* VRuPtAu (space group Pmmm), +3% biaxial strain parallel to (100), zero out-of-plane strain: r2SCAN (remark: doubtful) magnetic moment 0.1 μB per atom